Computed values

| Compound | Symmetry | Functional | Stiffness matrix element C44 [GPa] | Poisson's ratio (Voigt–Reuss–Hill average) |
|---|---|---|---|---|
| trigonal ordered Hf1.5Ti0.5CO | P-3m1, trigonal | SevenNet-l3i5 (machine-learned potential) | 19.09 | 0.394 |